DFT results

| formula | symmetry | system | theory | remark | isotropic hyperfine constant a_iso of ¹³⁹La [MHz] | axial component T of the ¹³⁹La A-tensor (A∥ = a_iso + 2T) [MHz] |
|---|---|---|---|---|---|---|
| hexagonal La2O3 | P-3m1 | Hf on La's site next to a vacancy of O, charge -3, spin 1, on the O site with 4 La at a mean 2.39 Å, about Cs symmetry, nucleus: La with 7 O at 2.36 to 2.79 Å, 3.69 Å from the atom with the most spin | hybrid DFT (HSE06) | hardly checked against measurements for such a metal; the ground state is unsure; the orbital term is left out, and may be large; the isotropic part lacks core polarization | 81.3 | 9.53 |